Simulation summary

We ran PBEsol on Ni-site Co ($\mathrm{Co_{Ni}}$) in Ti$_3$Ni (No. 223) (1 in 8) and found that its substitutional energy is 0.21 eV.
We ran r²SCAN on Ga-site Li ($\mathrm{Li_{Ga}}$) in Ta$_2$GaC MAX phase (No. 194) (1 in 8) and found that its substitutional energy is 1.16 eV.
We ran r2SCAN+SOC on Ta-site Hf ($\mathrm{Hf_{Ta}}$) (site 1 of 3) in Ta$_6$MoC$_7$ (No. 12) (1 in 18) (remark: doubtful: it includes the strain energy of another functional's geometry) and found that its substitutional energy is -0.93 eV.
We ran r²SCAN on Mn substituting for V (8-fold site) in V5CAs3 (P63/mcm) (1 in 20) and found that its substitutional energy is 0.42 eV.